Formula & Space group & System & Functional & Remark & Result \\
\hline
wurtzstannite CZTS & - & Ta substituting for Sn, site fraction 1/4 & PBE0 & doubtful & computed largest eigenvalue gap in the neighborhood of the Fermi level 1.218 eV \\
Cs2InBiI6 & R-3 & Sn substituting for Bi, 1 in 4 & HSE & - & computed largest eigenvalue gap in the neighborhood of the Fermi level 0.726 eV; computed energy of the lowest unoccupied state relative to the highest occupied state 0.000 eV \\